MoSi₇C₈ (#156) by PET-OMAD-S (machine-learned potential) -> shear modulus (Hill average) 134.7 GPa, Young's modulus (Hill average) 333.8 GPa, elastic constant C11 418.4 GPa, elastic constant C12 118.9 GPa, elastic constant C13 90.35 GPa, elastic constant C33 487.2 GPa